{"compound": "AuAgCu6In4", "space_group": "P3m1", "method": "r2SCAN meta-GGA", "D(E) averaged from about 0.4 eV below to about 0.4 eV above E_F [states/eV per atom]": 0.227}